{"compound": "NbN", "space_group": "Fm-3m", "system": "under a constant hydrostatic tension of 2 GPa, in tension along [111], other stresses relaxed, stress and strain counted from the hydrostatic state", "method": "PBEsol", "remark": "in r2SCAN the structure is unstable, or nearly so, even before it's strained", "true tensile stress (at 1% tensile strain) [GPa]": 1.92, "true tensile stress (at 2.5% tensile strain) [GPa]": 5.04, "true tensile stress (at 5% tensile strain) [GPa]": 10.7, "true tensile stress (at 7.5% tensile strain) [GPa]": 15.5, "true tensile stress (at 10% tensile strain) [GPa]": 19.5, "true tensile stress (at 11.2% tensile strain) [GPa]": 20.3}
{"compound": "low-quartz SiO2(0001) with 9.7 geminal silanols per square nanometre, in which 6.3 OH per square nanometre have been exchanged for Cl", "system": "one impact of a neutral 50 eV Ar atom, incident along the normal, on a line that passes 1.52 Å from Cl 0.7 Å above the top and 1.33 Å from O 2.2 Å below the top, slab at 0 K, depths below the host's highest atom, negative above it", "method": "r2SCAN molecular dynamics", "remark": "the total energy wasn't well conserved; one trajectory, not a mean", "kinetic energy of the projectile (at 0.8 fs) [eV]": 50.01, "kinetic energy of the projectile (at 5 fs) [eV]": 49.95, "kinetic energy of the projectile (at 9.2 fs) [eV]": 49.41, "kinetic energy of the projectile (at 13.4 fs) [eV]": 46.81, "kinetic energy of the projectile (at 17.7 fs) [eV]": 41.12, "kinetic energy of the projectile (at 22.2 fs) [eV]": 37.75}
{"compound": "OH/H-terminated AlN(10-10) (one OH on each surface Al, one H on each surface N)", "system": "loss peak (mostly the O-H stretch of weakly hydrogen-bonded OH bonded to Al) in the infrared difference spectrum (after less before, reacting groups only, field normal to the surface, 20 cm-1 line width) of the step O-H* + HfCl4 → O-HfCl3* + HCl, 0.9 nm² cell", "method": "r2SCAN+rVV10", "remark": "not checked against measurements; the product may have lower forms", "infrared intensity lost (per cell, as that of one line of the same height) [km/mol]": 55}
{"compound": "Ca-doped wurtzite ZnO with Ca on 8.33% of cation sites", "system": "(0001) film at +2% biaxial strain, one quasi-random Zn44Ca4O48 cell, uniform polarization reversal through the layered hexagonal structure", "method": "HSE06 on r2SCAN+rVV10 geometries", "computed band gap (at the transition state) [eV]": 3.09}
{"compound": "V_O with added N near the a-Al2O3/a-InGaZnO4 interface", "system": "0.2 Å into the amorphous InGaZnO4 from interface 1", "method": "r²SCAN", "remark": "one site in one model; a lower structure may be missing; the defect moves or rebonds away from this site; includes a wider rearrangement of the stack; its depth differs with its charge; not checked against measurements", "passivation reaction energy (negative if exothermic) exchanging atoms with N2 molecules (Fermi level at mid-gap of amorphous InGaZnO4) [eV]": 0.12, "passivation reaction energy (negative if exothermic) from NH3, releasing 3/2 H2 (Fermi level at mid-gap of amorphous InGaZnO4) [eV]": 1.11}
{"compound": "Ni segregant at the O-terminated Cu(111)/SiO2(0001) coincidence interface (SiO2 as α-quartz)", "system": "one solute atom per 0.66 nm², matched at 4:1 surface cells, rotated by 0°, SiO2 strained by 2.8% and 2.8%", "method": "RPBE", "remark": "not checked against measurements; an idealized interface, with no sites tried inside the SiO2", "segregation energy from a substitutional site in bulk Cu (negative if bound) (most stable site) [eV]": -0.03}
{"compound": "Pca21 ZrO2 with Se replacing 1.56% of the anions", "system": "stress-free, Zr32O63Se cell, uniform polarization reversal with the polar and spacer layers swapping roles", "method": "r2SCAN+rVV10", "remark": "not checked against measurements", "switching barrier [meV per formula unit]": 53.5, "energy of the reversed state relative to the start, with the dopants left in place [meV per formula unit]": 25.9, "spontaneous polarization (half the charge switched along c) [μC/cm²]": 51.9}
{"compound": "rocksalt magnesium oxide", "system": "platinum substitutional on magnesium, charge +1, spin 1/2, about D4h symmetry, nucleus: Pt with 6 O at 2.06 to 2.26 Å, part of the defect and with the most spin", "method": "r2SCAN on HSE06 geometries", "remark": "transition-metal guests' couplings missed their lab check; the orbital term is left out, and may be large; in a test radical the isotropic part was over 25% off the all-electron value", "axial ¹⁹⁵Pt hyperfine coupling b (A∥ = a + 2b) [MHz]": 220}
{"compound": "isolated Re atom on free-standing monolayer h-BN with a 55-77 Stone-Wales defect", "method": "r2SCAN+rVV10", "remark": "not checked against measurements", "barrier to pass through the sheet from where it lands (from above) [eV]": 2.97, "barrier to pass through the sheet from where it lands (from below) [eV]": 2.97}
{"compound": "amorphous gallium zinc oxide with an atomic Ga:Zn ratio of 2:1", "system": "O atom (bonded to 2 Ga and 1 Zn; 2.88 Å from the defect) at an O vacancy holding one H (charge +1; as H on metal; the missing O was bonded to 2 Ga and 1 Zn; nearest metals Ga at 1.7 Å, Zn at 2.0 Å, Ga at 2.5 Å, Zn at 2.9 Å and Ga at 3.1 Å)", "method": "r²SCAN", "remark": "not checked against measurements; a learned potential made the glass; includes a lasting rearrangement of the glass; without the cell's charged background, about 0.2 eV higher per unit of positive charge; with the core hole its sign may differ", "initial-state O 1s binding-energy shift (relative to its element's mean in the defect-free film) [eV]": -0.03, "initial-state O 1s binding-energy shift (relative to the same atom without the defect) [eV]": -0.06}
{"compound": "4H-silicon carbide", "system": "aluminum substitutional on silicon complexed with fluorine in an interstitial position, on the hexagonal site of Si, net spin 0 μB at charge 0 and 1 μB at charge -1, in a metastable form at charge 0", "method": "HISS", "remark": "one charge is never the lowest (negative U); such values missed their lab check", "relaxation energy (charge 0, from the geometry of charge -1) [eV]": 2.25}
{"compound": "the gas-phase addition Mo((CH3)3CN)2Cl2 + BCl3 → Mo(BCl2NC(CH3)3)((CH3)3CN)Cl3", "method": "transition-state theory with Eckart tunneling on ωB97M-V//ωB97X-D3(BJ)", "remark": "not checked against measurements; may be far slower at low pressure", "log10 of the reaction probability per collision (100 °C, high-pressure limit)": -9.1, "log10 of the reaction probability per collision (200 °C, high-pressure limit)": -8.6, "log10 of the reaction probability per collision (300 °C, high-pressure limit)": -8.3, "log10 of the reaction probability per collision (400 °C, high-pressure limit)": -8.0}
{"compound": "ordered Hf0.5Zr0.5O2", "space_group": "Pc, #7", "system": "gallium substitutional on hafnium complexed with a nitrogen substitutional on oxygen, polar orthorhombic phase, Hf and Zr in alternate (001) planes, charge +1, spin 1/2, on the O site with 2 Hf and 1 Zr at a mean 2.11 Å, about C1 symmetry", "method": "r2SCAN on HSE06 geometries", "net spin on all the Ga atoms [electrons]": -0.01, "net spin on all the Hf atoms [electrons]": 0.01, "net spin on all the N atoms [electrons]": 0.78, "net spin on all the O atoms [electrons]": 0.21, "net spin on all the Zr atoms [electrons]": 0.00}
{"compound": "interface between SiO2 and Si(001)", "system": "Si dangling bond (backed by three Si, a centre of the Pb family) near the interface, 0.9 Å into the Si from interface 1, total charge 0, reaction: Si-Cl + H2O → Si-OH + HCl", "method": "RPBE", "remark": "one path at one site in one model; the products have a lower arrangement; not checked against measurements", "reverse barrier [eV]": 0.05, "reaction energy (final less initial state) [eV]": 1.56}
{"compound": "InAl3P4", "space_group": "P-43m", "system": "Mn on Al's site, an ordered alloy", "method": "r2SCAN with HSE06 band edges", "remark": "less sure for a partly filled d or f shell; the host's gap may be too narrow; this method missed its lab check", "transition level above valence band (+1/0) [eV]": 0.45, "transition level below conduction band (+1/0) [eV]": 1.95, "transition level above valence band (0/-1) [eV]": 0.84, "transition level below conduction band (0/-1) [eV]": 1.57}
{"compound": "transition state of the gas-phase protolysis MoCp2Cl2 + HCOOH → Mo(HCOO)CpCl2 + CpH", "system": "singlet path", "method": "ωB97X-D3(BJ)", "Mo-C distance (breaking bond) [Å]": 2.17, "Mo-C Mayer bond order (breaking bond)": 1.71, "H-O distance (breaking bond) [Å]": 1.33, "H-O Mayer bond order (breaking bond)": 0.38, "Mo-O distance (forming bond) [Å]": 2.10, "Mo-O Mayer bond order (forming bond)": 0.58}
{"compound": "bcc W Σ3 (111)[1-10] symmetric tilt grain boundary containing Al solute", "system": "one solute atom per 0.70 nm²", "method": "r²SCAN", "remark": "only its sign was checked against measurements", "Rice-Wang change in the work of separation per solute atom (negative if embrittling) (solute at its most stable site on either fracture surface) [eV]": -0.99, "change in the work of separation per area (solute at its most stable site on either fracture surface) [J/m²]": -0.23}
{"compound": "rhombohedral barium titanate", "system": "gadolinium substitutional on titanium, with the pure elements as reservoirs", "method": "rev-vdW-DF2 with HSE06 band edges", "remark": "the guest's 4f shell is frozen; not checked against measurements", "formation energy with Fermi level in mid gap [eV]": 1.52, "most stable charge with Fermi level in mid gap [e]": -1}
{"compound": "reaction Hf(NH2)Cp2Cl* → Hf(NH2)Cp2* + Cl* on Hf/N-terminated HfN(100)", "method": "optB88-vdW//rev-vdW-DF2", "remark": "the same calculation in rev-vdW-DF2 missed its lab check", "activation barrier from the adsorbed reactant [eV]": 0.26}
{"compound": "Ru monomer at an A step (square microfacet) on Re(0001)", "method": "transition-state theory on r2SCAN+rVV10", "remark": "this method missed its lab check on barriers", "rate per path of descending the step by a hop (25 °C) [s⁻¹]": 2.2e-06, "rate per path of descending the step by a hop (100 °C) [s⁻¹]": 0.011, "rate per path of descending the step by a hop (250 °C) [s⁻¹]": 160, "rate per path of descending the step by a hop (400 °C) [s⁻¹]": 35000}
{"compound": "RuTi", "space_group": "Pm-3m, #221", "system": "zirconium substitutional on titanium", "method": "r²SCAN", "remark": "not checked against measurements", "solution energy (against bulk Zr and bulk Ti) [eV]": 0.64}
{"compound": "monoclinic HfO2", "space_group": "P21/c", "system": "S on O's site next to Si on Hf's site, charge +1, spin 1/2, on the O site with 4 Hf at a mean 2.20 Å, about C1 symmetry, nucleus: Si with 4 O at 1.66 to 1.83 Å and 1 S at 2.18 Å, part of the defect, 2.18 Å from the atom with the most spin", "method": "DD-PBE0 on HSE06 geometries", "remark": "this charge is never the stable one; the isotropic part lacks core polarization", "isotropic ²⁹Si hyperfine coupling a [MHz]": 7.77, "axial ²⁹Si hyperfine coupling b (A∥ = a + 2b) [MHz]": 0.43}
{"compound": "antiparallel bilayer of H-WTe2 on SnS2 sliding from AbC AcA to AbC BaB stacking", "system": "sites lettered from the bottom, anions in capitals, strained to a common lattice", "method": "optB86b-vdW", "remark": "not checked against measurements", "lattice constant [Å]": 3.591}
{"compound": "monoclinic ZrO2", "space_group": "P21/c", "system": "Zn on Zr's site, net spin 2 μB at charge +2 and 1 μB at charge +1", "method": "HSE06", "remark": "the same atoms are lower as another defect; one charge is never the lowest (negative U); the host also self-traps holes; such energies were too low in their lab check", "vertical photoionization energy (hole release from charge +2) [eV]": 2.03}
{"compound": "a-In–Ga–Zn–O with cation ratio In:Ga:Zn = 3:2:1", "system": "O atom (neighbours Ga at 1.81 Å (which has 4 O), In at 2.14 Å (6 O), In at 2.21 Å (5 O); 3.12 Å from the defect) at an O vacancy (charge 0; the missing O was bonded to 1 In, 1 Ga and 2 Zn; nearest metals Ga at 1.7 Å, Zn at 2.0 Å, In at 2.4 Å, Zn at 2.5 Å and Ga at 3.2 Å), 1 eV broadening, energy scale calibrated to ZnO's measured peak", "method": "LAK with a full core hole on r2SCAN geometries", "remark": "not checked against measurements; a learned potential made the glass", "peak cross-section of the O K-edge absorption (1st of 3 peaks) [Mb]": 0.94, "peak cross-section of the O K-edge absorption (2nd of 3 peaks) [Mb]": 0.88, "peak cross-section of the O K-edge absorption (3rd of 3 peaks) [Mb]": 0.44}
{"compound": "splitting of the Si–Cl bond in Si(SiH3)3–Cl (a cluster mimicking Si after halogen-based etching) by molecular water under aqueous conditions", "system": "2 further explicit waters, in pure water, associative path", "method": "ωB97M-V/SMD//B3LYP-D4", "remark": "this method missed its lab check; no saddle was found, so a constrained structure stands in for it", "electronic energy of the first transition state relative to the separated reactants (Si-O forms) [kJ/mol]": -21.7}
{"compound": "a-In–Ga–Zn–O with cation ratio In:Ga:Zn = 10:1:1", "system": "O atom (neighbours Ga at 1.92 Å (which has 4 O), In at 2.10 Å (6 O), In at 2.13 Å (5 O); 2.61 Å from the defect) at interstitial H (charge -1; as H on metal; nearest metals Ga at 1.6 Å, In at 2.9 Å, In at 3.1 Å, Zn at 3.2 Å and In at 3.3 Å)", "method": "HSE06 ΔSCF on r2SCAN geometries", "remark": "not checked against measurements; a learned potential made the glass; the structure isn't a minimum in HSE06; usually not the lowest form at this charge; without the cell's charged background, about 0.2 eV higher per unit of positive charge", "core-level O 1s binding-energy shift (relative to its element's mean in the defect-free film) [eV]": -0.10}
{"compound": "solid C6H17BClN (SMILES CC[N+]([BH2-]Cl)(CC)CC)", "system": "molecular crystal, space group P21, 2 formula units per primitive cell", "method": "rev-vdW-DF2", "remark": "this method missed its lab check on differences between like compounds", "change in zero-point energy on sublimation [kJ/mol]": -3.8}
{"compound": "gas-phase ligand exchange Cu(iPr-amd) + SiH2I2 → CuI + SiH2IN(C(CH3)(NCH(CH3)2))(CH(CH3)2)", "system": "iPr-amd: N,N'-diisopropylacetamidinate", "method": "ωB97X-D3(BJ)", "Cu-N distance (reacting bond in the first reactant) [Å]": 2.02, "Cu-N Mayer bond order (reacting bond in the first reactant)": 0.97, "Hirshfeld charge on the Cu in the first reactant [e]": 0.36, "Si-I distance (reacting bond in the second reactant) [Å]": 2.41, "Si-I Mayer bond order (reacting bond in the second reactant)": 1.18, "Hirshfeld charge on the Si in the second reactant [e]": 0.24}
{"compound": "O at a subsurface interstitial site of Ru(10-11)", "system": "the most weakly bound atom of an adsorbed layer of 4.5 O atoms/nm² (3 per cell), with the others left on the surface, most stable site 2.15 to 4.3 Å deep", "method": "RPBE on rescaled rev-vdW-DF2 geometries", "remark": "the same calculation in rev-vdW-DF2 missed its lab check on pure metals", "energy relative to O on the surface [eV]": 3.90}
{"compound": "CHNC(CH3)NCH* dissociation to CHNC(CH3)NC* + H* on the RuAl(110) surface exposing both Al and Ru", "method": "RPBE//rev-vdW-DF2", "activation barrier from the adsorbed reactant [eV]": 0.16}
{"compound": "a-In–Ga–Zn–O with cation ratio In:Ga:Zn = 2:1:3", "system": "12 Ga atoms, defect-free, quenched sample 6", "method": "r2SCAN with semicore states", "remark": "such values missed their lab check; a learned potential made the glass", "mean size of the quadrupole coupling C_Q of ⁷¹Ga (over all) [MHz]": 16.4, "mean size of the quadrupole coupling C_Q of ⁷¹Ga (over the 8 bonded to 4 O) [MHz]": 16.8, "mean size of the quadrupole coupling C_Q of ⁷¹Ga (over the 4 bonded to 5 O) [MHz]": 15.5}